Computed values

Crystal & Case & Functional & Remark & Result \\
\hline
Si(100)-(2×1), with one OH and one H on each dimer, and every OH on the same side of the row & surface Si atom (bonded to 4 Si; 2.8 Å below the surface's top heavy atom; one of 8 alike) & r2SCAN on r2SCAN+rVV10 geometries & - & Bader charge of Si (ground state) -0.04 e; Bader charge of Si (with the core hole, counting its charge) -1.52 e; range of the initial-state Si 2p3/2 shifts over the like atoms (highest less lowest) 0.12 eV \\
bare α-Al2O3(0001) & Si atom (bonded to 3 H and N) of intact adsorbed SiH3(NiPr2), coverage 0.73 per nm² & r2SCAN on r2SCAN+rVV10 geometries & at best metastable, as a reacted form is lower & Bader charge of Si (ground state) 2.71 e; Bader charge of Si (with the core hole, counting its charge) 1.94 e; adsorbate's gain of Bader electrons with the core hole (which overstates the charge transfer) 0.11 \\
bare NiSi (010) substrate (Pnma axes, b < a, c) & surface Si atom (bonded to 4 Ni and Si, and to O of the adsorbate; 0.1 Å above the adsorbate-free surface's top heavy atom; one of 2 alike) beside intact adsorbed Mo(CO)6, surface coverage 0.89 nm⁻² & r2SCAN on r2SCAN+rVV10 geometries & the thin slab distorts; the surface is metastable, as it has a lower form; at best metastable, as a reacted form is lower; a bond of the surface opens & Bader charge of Si (ground state) 1.09 e; Bader charge of Si (with the core hole, counting its charge) 0.41 e; range of the initial-state Si 2p3/2 shifts over the like atoms (highest less lowest) 0.13 eV \\
dried a-SiO₂ with strained, exposed Si atoms and 1.4 free OH groups per nm² & surface Si atom (bonded to 4 O, and to O of the adsorbate; 1.5 Å below the adsorbate-free surface's top heavy atom) beside intact adsorbed benzaldehyde, surface coverage 0.69 nm⁻² & r2SCAN on r2SCAN+rVV10 geometries & one small patch, and a learned potential made the glass; the surface is metastable, as it has a lower form; at best metastable, as a reacted form is lower & Bader charge of Si (ground state) 3.23 e; Bader charge of Si (with the core hole, counting its charge) 3.35 e \\